[HSE06] LaMnPO (P4/nmm): formation energy = -2.15 eV per atom
[r2SCAN+rVV10] Mo1 O8 V2 (P-1), no spin: formation energy = -2.31 eV per atom
[r2SCAN] arsenic pentoxide (As2O5) (Pnna): formation energy = -1.16 eV per atom; vs measured: As2O5 (P212121): formation enthalpy -221.1 kcal/mol (298 K)
[r2SCAN+rVV10] NiBBi (P-1): formation energy = -0.07 eV per atom
[r2SCAN] WC-type tantalum arsenide: formation energy = -0.64 eV per atom
[r2SCAN] Al6 Ca1 Fe4 Si2 (Immm): formation energy = -0.30 eV per atom
[r2SCAN] Bi2 Ni1 Se5 Sr1 (P-1): formation energy = -0.80 eV per atom
[r2SCAN+rVV10] B1 Ir3 Sb1 (P-1): formation energy = -0.15 eV per atom